Simulation summary

Sc3Ga2Al (space group Cmmm) | r2SCAN | permittivity at 633 nm (ε1): -2.0 | permittivity at 633 nm (ε2): 29
Y2PtAg3 (space group Pmm2) | r2SCAN | permittivity at 633 nm (ε1): -8.8 | permittivity at 633 nm (ε2): 11
tetragonal Mn₂TiAl (space group No. 123) | r2SCAN | permittivity at 633 nm (ε1): 3.9 | permittivity at 633 nm (ε2): 19
C15 PrFe₂ (space group No. 227) | r2SCAN | permittivity at 633 nm (ε1): -3.8 | permittivity at 633 nm (ε2): 28
La5Cu2Zn5 (space group C2/m) | r2SCAN | permittivity at 633 nm (ε1): -10 | permittivity at 633 nm (ε2): 15
tetragonal SrIrPdGaSn (space group No. 129) | r2SCAN | permittivity at 633 nm (ε1): -8.7 | permittivity at 633 nm (ε2): 16
hexagonal Sc₄SnC₂S (space group No. 187) | r2SCAN | permittivity at 633 nm (ε1): 5.6 | permittivity at 633 nm (ε2): 15
orthorhombic Zr₂TaRu₃ (space group No. 65) | r2SCAN | permittivity at 633 nm (ε1): 8.7 | permittivity at 633 nm (ε2): 22